Computed values

Formula & Symmetry & Case & Method & Remark & Result \\
\hline
SiO$_2$ (amorphous, dried, strained exposed Si, 1.4 free OH/nm²) & - & Mo(CO)6 adsorbed, surface cell area 1.45 nm², p = 10 Pa & transition-state theory on optB88-vdW//r2SCAN+rVV10 & not checked against measurements; one patch of a glass that a learned potential made; the slab has a lower form & log10 of the equilibrium fractional coverage by the intact molecule, ignoring reactions (250 °C) -6.1 \\
free pair of neutral chlorine and krypton atoms & - & spin-polarized (unrestricted), lowest state found & scalar-relativistic r2SCAN & - & net number of unpaired spins (1.8 Å apart) 1; net number of unpaired spins (2 Å apart) 1; net number of unpaired spins (2.2 Å apart) 1; net number of unpaired spins (2.4 Å apart) 1; net number of unpaired spins (2.6 Å apart) 1; net number of unpaired spins (2.8 Å apart) 1 \\
gaseous SeO(OH) & - & name: hydroxooxoselenium & ωB97X-D3(BJ) & - & harmonic wavenumber (mode 1 of 6 in ascending order) 200 cm-1; harmonic wavenumber (mode 2 of 6 in ascending order) 302 cm-1; harmonic wavenumber (mode 3 of 6 in ascending order) 696 cm-1; harmonic wavenumber (mode 4 of 6 in ascending order) 986 cm-1; harmonic wavenumber (mode 5 of 6 in ascending order) 1053 cm-1; harmonic wavenumber (mode 6 of 6 in ascending order) 3798 cm-1 \\
4H-SiC & - & palladium atom occupying a silicon lattice site ($\mathrm{Pd_{Si}}$), at a hexagonal (h) Si lattice site, total spin moment 0 μB in the +2 charge state and 1 μB in the +1 charge state & r2SCAN + one-dimensional multiphonon theory with HSE06 coupling & other routes probably dominate; such values missed their lab check badly, and real capture can be far faster & direct multiphonon capture cross-section at 300 K (hole capture at charge +1) 1.1e-20 cm² \\
polar orthorhombic (Pca21) HfO$_2$ with La on 6.25% of the cation sites and Ta on 6.25% of the cation sites & - & biaxially strained (0%) (001) film, one Hf$_{28}$La$_2$Ta$_2$O$_{64}$ special quasi-random supercell, monodomain state, direction 1 the long axis and direction 3 the polar axis, with P measured from fluorite & r2SCAN meta-GGA & not checked against measurements & elastic constant C11 342 GPa; elastic constant C22 397 GPa; elastic constant C33 385 GPa; elastic constant C23 133 GPa; elastic constant C13 103 GPa; elastic constant C12 135 GPa \\
reaction of NbF$_5$ with HI to form NbF$_4$I and HF in the gas phase & - & - & transition-state theory with Eckart tunneling on ωB97M-V//ωB97X-D3(BJ) & this method missed its lab check on rates & log10 of the reaction probability per collision (100 °C, high-pressure limit) -10.2; log10 of the reaction probability per collision (200 °C, high-pressure limit) -8.8; log10 of the reaction probability per collision (300 °C, high-pressure limit) -7.8; log10 of the reaction probability per collision (400 °C, high-pressure limit) -7.2 \\
O-site vacancy in amorphous quaternary In–Ga–Zn–O, In:Ga:Zn = 3:2:1 & - & N = 174 atoms, sample 8 & HSE06 + transition-state theory with r2SCAN prefactors & a learned potential made the glass; not checked against measurements & activation energy of the defect's diffusivity (charge +2, 100 to 400 °C) 1.40 eV; log10 of the diffusivity's Arrhenius prefactor in cm²/s (charge +2, 100 to 400 °C) -1.7 \\
CaSi$_2$ & R-3m, rhombohedral & exactly stoichiometric & RPBE + transition-state theory with r2SCAN vibrations & the same calculation in r2SCAN missed its lab check on diffusion in compounds; a lower path may exist & Arrhenius activation energy at 300 °C of the net-transport (not tracer) diffusivity of Ca (along c) 4.47 eV; log10 of the net-transport (not tracer) diffusivity of Ca in cm²/s at 100 °C (along c) -57.6; log10 of the net-transport (not tracer) diffusivity of Ca in cm²/s at 300 °C (along c) -36.5; log10 of the net-transport (not tracer) diffusivity of Ca in cm²/s at 400 °C (along c) -30.7 \\